We ran MACE-MPA-0 (machine-learned potential) on a neutral S interstitial in Mo2STe3 (P3m1) (24-atom cell, from the pure elements) (remark: doubtful: it includes the strain energy of another functional's geometry) and found that its formation energy is 1.56 eV. We ran PET-OMat-S+D3(BJ) (machine-learned potential) on a neutral missing Mo atom in hexagonal WMoS₂Se₂ (P6̄m2, #187) (pure-element reservoirs, 24-atom supercell) and found that its formation energy is 6.46 eV. When a neutral In-on-Sb antisite defect in trigonal InGaPSb (P3m1, #156) (pure-element reservoirs, 36-atom supercell) is calculated with DFT-PBEsol (remark: doubtful: it includes the strain energy of another functional's geometry), the formation energy is 0.68 eV. When a neutral missing Sn atom in rhombohedral SnGe₃SSe₃ (R3m, #160) (pure-element reservoirs, 32-atom supercell) is calculated with RPBE (remark: doubtful: it includes the strain energy of another functional's geometry), the formation energy is 0.27 eV. When a neutral Si vacancy (site 2 of 2) in PtPdSi2 (Pmn21) (under +1.6% of biaxial strain in the (001) plane (on the ordered crystal's own axes), 32-atom cell, from the pure elements) is calculated with DFT (LDA), the formation energy is 1.37 eV. We ran MACE-MPA-0 (machine-learned potential) on neutral C in an interstitial position in hexagonal LaPd₂Zn (P6₃/mmc, #194) (pure-element reservoirs, 32-atom supercell) and found that its formation energy is 2.08 eV. When a neutral As-on-Ga antisite in Ga2AlAs3 (Cm) (30-atom cell, from the pure elements) is calculated with MACE-MPA-0 (machine-learned potential), the formation energy is 1.61 eV. We ran PET-MAD-S 1.6 (machine-learned potential) on a neutral missing Tl atom in tetragonal Pd₅TlAs (P4/mmm, #123) (pure-element reservoirs, 28-atom supercell) and found that its formation energy is 2.46 eV. When a neutral missing Ti atom in hexagonal titanium mononitride (TiN) (P6₃/mmc, #194) (48-atom cell, N-rich growth conditions) is calculated with DFT (LDA) (remark: doubtful: it includes the strain energy of another functional's geometry), the formation energy is 0.95 eV. When a neutral missing Sc atom in trigonal Cu₂GaScO₄ (P3̄m1, #164) (pure-element reservoirs, 32-atom supercell) is calculated with DFT-PBEsol, the formation energy is 10.88 eV. We ran DFT-PBEsol on a neutral missing S atom in rhombohedral HgZnSSe (R3m, #160) (pure-element reservoirs, 28-atom supercell) and found that its formation energy is 1.74 eV. We ran DFT-PBEsol on a neutral vacancy in diamond cubic silicon (Fd3̄m, #227) (pure-element reservoirs, 32-atom supercell) and found that its formation energy is 3.72 eV. Measurements on Si (Fd-3m) find a vacancy formation energy of 4 eV (high-purity bulk, annealed in hydrogen). We ran SevenNet-l3i5 (machine-learned potential) on a neutral missing N atom in ε-dititanium nitride (P4₂/mnm, #136) (24-atom cell, N-rich growth conditions) and found that its formation energy is 4.71 eV. We ran DFT-PBEsol on a neutral Co-on-Ni antisite in CoNiCu4 (R-3m) (24-atom cell, from the pure elements) and found that its formation energy is 0.74 eV. We ran DFT-PBEsol on a neutral P vacancy (next to 1 Ga and 3 In) in CuPt-ordered InGaP2 (R3m) (28-atom cell, from the pure elements) and found that its formation energy is 2.17 eV. When a neutral Ga vacancy (site 1 of 2) in ScGa2AlO6 (Cm) (30-atom cell, from the pure elements) is calculated with DFT-PBEsol (remark: doubtful), the formation energy is 8.37 eV. When a neutral Au-on-In antisite defect in rhombohedral AuInO₂ (R3̄m, #166) (pure-element reservoirs, 28-atom supercell) is calculated with DFT-r2SCAN, the formation energy is 5.61 eV. When a neutral Ga-on-In antisite (site 3 of 3) in InGaAs2 (Amm2) (32-atom cell, from the pure elements) is calculated with PBE+D3 (remark: doubtful: it includes the strain energy of another functional's geometry), the formation energy is -0.25 eV. We ran DFT-PBE on a neutral H interstitial in NiAl (R-3m) (under +1.6% of biaxial strain in the (0001) plane ({111} on the underlying cubic axes), 32-atom cell, Al-rich) and found that its formation energy is 0.29 eV. When a neutral missing Cl atom (site 2 of 4) in tetragonal Rb₄FeSbCl₁₂ (P4/mmm, #123) (pure-element reservoirs, 36-atom supercell) is calculated with PET-OMat-S (machine-learned potential), the formation energy is 1.17 eV. When a neutral missing Mo atom in orthorhombic WMo₂Si₆ (C222, #21) (pure-element reservoirs, 36-atom supercell) is calculated with DFT-PBE (remark: doubtful: it includes the strain energy of another functional's geometry), the formation energy is 2.74 eV. When a neutral missing N atom (next to 3 Mo and 3 W) in hexagonal W₂MoN₃ (P6̄m2, #187) (pure-element reservoirs, 24-atom supercell) is calculated with DFT-PBEsol, the formation energy is 0.47 eV. When a neutral missing Fe atom in trigonal FeCoNi (P3m1, #156) (pure-element reservoirs, 27-atom supercell) is calculated with MACE-MPA-0 (machine-learned potential), the formation energy is 1.55 eV. When a neutral missing Si atom in alpha-cristobalite silicon dioxide (24-atom cell, O-rich growth conditions) is calculated with DFT-PBEsol, the formation energy is 7.38 eV. We ran DFT-PBEsol on a neutral missing O atom (next to 1 Ti) in orthorhombic Ba₂ZrTiO₆ (Amm2, #38) (pure-element reservoirs, 30-atom supercell) and found that its formation energy is 5.67 eV. When a neutral missing Mo atom in hexagonal MoNbS₄ (P6̄m2, #187) (-1.2% biaxial (0001) strain, 24-atom supercell, elemental reference states) is calculated with r2SCAN+D3(BJ), the formation energy is 7.23 eV. We ran DFT-PBEsol on a neutral Ti-on-Mg antisite defect in a sheet of magnesium metatitanate (MgTiO₃) (pure-element reservoirs, 30-atom supercell) and found that its formation energy is 0.77 eV. When a neutral missing Ti atom in orthorhombic lithium orthotitanate (Li₄TiO₄) (Cmcm, #63) (pure-element reservoirs, 36-atom supercell) is calculated with DFT-PBE, the formation energy is 15.30 eV. When a neutral Te-on-Se antisite defect (site 4 of 4) in triclinic In₂TeSe (P1, #1) (pure-element reservoirs, 32-atom supercell) is calculated with optB88-vdW (remark: doubtful: it includes the strain energy of another functional's geometry), the formation energy is 0.62 eV. We ran DFT-PBEsol on a neutral Si vacancy (4-fold site) in SiC (C2/m) (48-atom cell, Si-rich) and found that its formation energy is 2.33 eV. When a neutral missing Al atom (site 5 of 6) in trigonal InAl₃N₄ (P3m1, #156) (pure-element reservoirs, 48-atom supercell) is calculated with DFT-PBEsol, the formation energy is 9.14 eV. When a neutral Al self-interstitial in trigonal ScAlN₂ (P3m1, #156) (pure-element reservoirs, 36-atom supercell) is calculated with DFT-PBE (remark: doubtful: it includes the strain energy of another functional's geometry), the formation energy is 5.52 eV.